First-principles data

Calculations on Tc3Ru (P63/mmc) with r2SCAN yield a n(Tc 4d) per atom summed over filled states of 6.0, an occupied Tc 4d band center relative to the Fermi level of -2.74 eV, a n(Ru 4d) per atom summed over filled states of 7.2 and an occupied Ru 4d band center relative to the Fermi level of -2.90 eV.